Calculated properties

La8CuZn2 in C2/m by r2SCAN -> plasma frequency 2.28 eV, rms Fermi velocity 2.53 ×10⁵ m/s, resistivity times mean free path 26.0 ×10⁻¹⁶ Ω m², lowest plasma frequency 1.85 eV, highest plasma frequency 2.65 eV, resistivity times mean free path along best axis 19.2 ×10⁻¹⁶ Ω m²